UCoGe (#62) by GGA-PBEsol -> cell volume per atom 16 Å³ per atom
Ba$_2$Pd$_6$CuP (#166), Ag atom occupying a Cu lattice site (AgCu), 1 out of 4 by HSE -> electronic density of states near the Fermi level (within about 0.4 eV) 0.254 states/eV per atom
MgBeSi$_2$As$_4$ (#82), Sn atom occupying a Si lattice site (SnSi) (site 2 of 2), 1 out of 16 by CAM-B3LYP -> calculated largest eigenvalue gap in the neighborhood of the Fermi level 4.467 eV, calculated energy gap between occupied and unoccupied states 4.467 eV
Y$_2$ScZn (#99), Lu atom occupying an Y lattice site (LuY) (next to 1 Sc, 8 Y and 4 Zn), 1 out of 16 by HSE -> electronic density of states near the Fermi level (within about 0.4 eV) 0.906 states/eV per atom
ZnIn$_6$GeN$_8$ (#6), neutral antisite Ge on the In sublattice (GeIn) (site 6 of 6), pure-element reservoirs, 32-atom supercell by r2SCAN+D3(BJ)-ATM -> formation energy 0.1 eV
PrAl2Si2 (P-3m1) by HSE -> net spin moment 0.4 Bohr magnetons per atom
Sr3Nb4O12 (Im-3), neutral Nb vacancy, 38-atom cell, from the pure elements by MACE-MPA-0 (machine-learned potential) -> formation energy 5.5 eV
YAgS$_2$ (#113) by GGA-PBEsol -> cell volume per atom 21 Å³ per atom
Y$_4$Al$_2$O (#139), (100) surface plane, film thickness 6.8 Å by SOGGA -> work function Φ 2.9 eV
TlSe-type In$_{0.5}$Ga$_{0.5}$Te (#140), Co atom occupying an In lattice site (CoIn), 1 out of 8 by r2SCAN+rVV10 (remark: doubtful: the cell's symmetry or starting geometry may have kept it from a lower structure) -> energy of substitution 3.0 eV
Sr$_2$LaCoMnO$_7$ (#107), neutral Sr-site vacancy (VSr) (9-fold site), supercell size: 48 atoms by r²SCAN (remark: doubtful: the cell isn't fully relaxed) -> electronic density of states near the Fermi level (within about 0.4 eV) 0.130 states/eV per atom, spin polarization P close to the Fermi level -29.39 %, net magnetic moment of the simulation cell (spin only) 22 μ_B, max. atomic spin moment m$_s$ 2.790 μ_B
hexagonal Laves phase NbCr$_2$, (10$\bar{1}$0) surface plane, film thickness 4.2 Å by r²SCAN -> electronic density of states near the Fermi level (within about 0.2 eV) 1.239 states/eV per atom
TiWNi$_2$Si$_2$ (#11), (100) surface plane, film thickness 12.1 Å by r²SCAN -> electronic density of states near the Fermi level (within about 0.2 eV) 0.629 states/eV per atom
Ag7Cu3 (P4mm), (110) surface, 6.0 Å film by GGA-PBEsol (remark: doubtful) -> electronic density of states near the Fermi level (within about 0.2 eV) 0.314 states/eV per atom
CoPtNi3Al5 (P4mm), neutral Al vacancy (site 5 of 5), 40-atom cell by r²SCAN -> mean outward relaxation of the nearest neighbours around the defect -0.036 Å, displacement d$_{max}$ of the most displaced host atom 0.071 Å
ThZn$_4$ (#139), (100) surface plane, film thickness 8.4 Å by r2SCAN+SOC -> electronic density of states near the Fermi level (within about 0.2 eV) 0.759 states/eV per atom